Calculated properties

TiO2-terminated tetragonal SrTiO3(001), initially bare, with 0.8 O per nm² each replaced by 2 F (surface area of 1.21 nm² per cell) was studied in r²SCAN+rVV10, where its mean Bader charge before the modification (surface Ti bonded to 1 F of the added atoms) equals 2.29 e, its mean Bader charge after the modification (surface Ti bonded to 1 F of the added atoms) equals 2.28 e, its mean length of the intact back bonds to O before the modification (surface Ti bonded to 1 F of the added atoms) equals 1.946 Å and its mean length of the intact back bonds to O after the modification (surface Ti bonded to 1 F of the added atoms) equals 1.870 Å.